First-principles data

The (11-20) surface of MoN2 [P-6m2] (5.8 Å film) was studied in vdW-DF3-opt1, where its theoretical energy band gap equals 0.00 eV.

Within r2SCAN, Sb substituting for Si (next to 3 Co and 1 Ni) in Hf2CoNiSi2 [R3m] (1 in 8) is found to have an energy of substitution of -0.27 eV.

CoCu6Al3 [P3m1] was studied in LDA, where its DOS near E<sub>F</sub> (about ±0.4 eV) equals 0.460 states/eV per atom, its spin polarization near the Fermi level equals -26.38 % and its highest spin magnetic moment among all atomic sites equals 1.042 μB.

Within r2SCAN, Ag<sub>2</sub>Au<sub>8</sub>Cr(001) [P-1] (15.1 Å film) (remark: not the ground state; doubtful: it includes the strain energy of another functional's geometry) is found to have a surface energy γ of 1.08 J/m2.

A Sb<sub>Se</sub> center (site 3 of 4) in ordered In<sub>0.25</sub>Ga<sub>0.75</sub>Se [Imm2] (1 in 16) was studied in HSE06+D3(BJ), where its theoretical maximum gap around the Fermi energy equals 1.121 eV and its theoretical energy of the lowest unoccupied state relative to the highest occupied state equals 0.000 eV.

A (11-20) slab of C<sub>2</sub>MoSc (about 8 Å thick (on the ordered crystal's own axes), with Lu for the outermost Sc) was studied in HSE06 (remark: doubtful), where its vacuum work function equals 3.42 eV.

Within SevenNet-0 (machine-learned potential), Ga<sub>2</sub>MoTi<sub>2</sub> [P4/mbm] (remark: doubtful: the cell is unstable against strain in DFT) is found to have an elastic stiffness c44 of 60.25 GPa, a Poisson's ratio (Hill) of 0.367, a longitudinal sound velocity v<sub>l</sub> (polycrystalline) of 5.517 km/s, a polycrystalline transverse sound velocity of 2.531 km/s and a Debye temperature from elastic wave velocities of 336.9 K.

Within r²SCAN+rVV10, Nb substituting for Zr in ZrMoSi4C6 [Pmm2] (1 in 4) is found to have an energy of substitution of 0.57 eV.

Within PBEsol, InGaNb2O8 [P2] is found to have a total (electronic + ionic) dielectric constant of 24.4.

A Mg<sub>Li</sub> center in As<sub>2</sub>BaLi<sub>2</sub> [I4/mmm] (1 in 18) was studied in r²SCAN+D3(BJ)-ATM, where its highest spin magnetic moment among all atomic sites equals 0.029 μB.

CrLa<sub>2</sub>O<sub>6</sub>Zn(11-20) [R-3] (5.5 Å film) was studied in CHGNet 0.3.0 (machine-learned potential), where its surface energy γ equals 0.59 J/m2.

Within HISS, the (100) surface of Sr2CuOsO6 [I4/m] (5.3 Å film) is found to have a magnetic moment of 0.10 μB/atom.

La substituting for Ca in BaSrCa2Pt [P2/m] (1 in 12) was studied in HSEsol, where its DOS near E<sub>F</sub> (about ±0.4 eV) equals 0.675 states/eV per atom.

Within r²SCAN+rVV10, a Co<sub>Pd</sub> center in PPdSr [P2<sub>1</sub>3] (1 in 8) is found to have an energy of substitution of 0.92 eV.

Rb2LiVS4 [Fddd] was studied in HISS, where its theoretical minimum direct band gap equals 3.099 eV.

Within LDA, a Bi<sub>Se</sub> center (next to 3 Mo) in ordered W<sub>0.25</sub>Mo<sub>0.75</sub>SSe [Pmm2] (1 in 8) (remark: doubtful: the moment doesn't fit the electron count, so bands are partly filled on this k-mesh) is found to have a net μ<sub>spin</sub> per cell of 0.691 μB and a highest spin magnetic moment among all atomic sites of 0.132 μB.

N substituting for B in Pd2B [Pnnm] (1 in 8) was studied in r²SCAN+SOC (remark: doubtful: it includes the strain energy of another functional's geometry), where its energy of substitution equals 2.27 eV.

A La<sub>Ba</sub> center (site 2 of 2) in Ba<sub>3</sub>Nb<sub>2</sub>O<sub>9</sub>Sc [P-3m1] (1 in 6) was studied in HSE06, where its energy of substitution equals 0.34 eV.

Within HSE06, a neutral V<sub>Ti</sub> center (site 2 of 4) in AlCuTi<sub>2</sub> [P3m1] (32-atom cell) is found to have a DOS near E<sub>F</sub> (about ±0.4 eV) of 0.657 states/eV per atom.

Al<sub>2</sub>B<sub>3</sub>GaN<sub>6</sub> [P31m] was studied in PBEsol, where its directional harmonic mean hole mass ⟨1/m<sub>h</sub>*⟩⁻¹ equals 0.839 m_0, its G<sub>Hill</sub> equals 142.1 GPa, its VRH Young's modulus equals 358.5 GPa, its highest Γ-point phonon frequency of the simulation cell equals 1030 cm^-1, its mixing enthalpy with respect to P3m1 AlBN<sub>2</sub> and P3m1 GaBN<sub>2</sub> equals -1.652 meV per atom and its Poisson's ratio (Hill) equals 0.261.

Within HSE06, Co<sub>2</sub>Si<sub>2</sub>Y(100) [I4/mmm] (7.7 Å film) is found to have a theoretical energy band gap of 0.00 eV.

Within rev-vdW-DF2, the (100) surface of ZnSb2 [P21/c] (9.8 Å film) is found to have an ionization potential (IP) of 4.52 eV.

Within HSE06, a P<sub>Se</sub> center (site 2 of 2) in ordered ZnS<sub>0.25</sub>Se<sub>0.75</sub> [I-42m] (1 in 12) (remark: doubtful: it includes the strain energy of another functional's geometry) is found to have an energy of substitution of 2.74 eV.

Within HSE03, an Y<sub>In</sub> center in a sheet of Cl<sub>3</sub>In (1 in 8) is found to have an electron affinity of 3.91 eV.